First-principles data

compound, space group, case, method, result
Ti4VFe5 (110) surface, P4/mmm, 8.2 Å slab, PBEsol, density of states within about 0.2 eV of the Fermi level 0.848 states/eV per atom; largest spin moment on one atom 0.001 μB
Ni2Ru2Co4Si3Ge, Pm, -, PBEsol, net magnetic moment 0.12 μB/atom
Ca2AuCuP2, P-6m2, "Hg_{Au} center, 1 of 4 replaced", SCAN+rVV10, density of states within about 0.4 eV of the Fermi level 0.278 states/eV per atom
SnPtO4 (100) surface, Cmmm, 13.1 Å slab, HSE06, electron affinity 6.72 eV